Calculated properties

We ran DFT-PBEsol on Ge1 K1 Mg3 P4 Rb1 in P2, monoclinic (under uniaxial strain of -1.2% in the [001] direction) (remark: without LO-TO splitting) and found that its maximum zone-center phonon frequency (no LO-TO splitting) is 374 cm⁻¹.